Computed values

Task: estimate the DFT-HSE06 result for a substitutional Se impurity at the N site (site 3 of 7) in Sc₄Al₃N₇ (R3m) (x_Se = 4.76%).
Answer: calculated largest energy gap near the Fermi level 1.143 eV and calculated HOMO-LUMO gap 0.000 eV

Task: estimate the PBEsol+DMFT result for CoNi₃Cu₃ (Cm).
Answer: maximum long-time d-shell magnetic moment in the paramagnetic phase 0.940 Bohr magnetons, largest instantaneous d-electron local moment 1.641 Bohr magnetons and quasiparticle mass enhancement 2.262

Q: What does DFT-PBEsol give for a (110)-oriented ScHfZn₂ surface (P4/mmm) (9.2 Å thin film)?
A: The electron work function is 3.95 eV.

Task: estimate the r2SCAN+D3(BJ) result for a (100)-oriented HfAu₅ surface (Cmmm) (13.0 Å thin film) (remark: doubtful).
Answer: D(E) averaged from about 0.2 eV below to about 0.2 eV above E_F 0.434 states/eV per atom

Q: What does r2SCAN+rVV10 give for a substitutional Re impurity at the Mo site in TaWMo₂Co₁₂ (P-6m2) (substituted fraction x = 1/6)?
A: The D(E) averaged from about 0.4 eV below to about 0.4 eV above E_F is 0.658 states/eV per atom, the spin polarisation of the electronic states near the Fermi level is -4.60 %, the net spin magnetization integrated over the cell is 20.41 Bohr magnetons and the maximum site-projected spin moment is 0.838 Bohr magnetons.

Q: What does PBEsol+DMFT give for FePd₂Au (P4/mmm)?
A: The maximum long-time d-shell magnetic moment in the paramagnetic phase is 2.865 Bohr magnetons and the largest instantaneous d-electron local moment is 2.994 Bohr magnetons.

Q: What does DFT-PBEsol give for WMn₂Si (Fm-3m)?
A: The incompressibility is 297 GPa.

Task: estimate the rVV10 result for plutonium triiodide (Cmcm) (remark: doubtful).
Answer: D(E) averaged from about 0.2 eV below to about 0.2 eV above E_F 1.393 states/eV per atom and spin polarisation of the electronic states near the Fermi level 99.99 %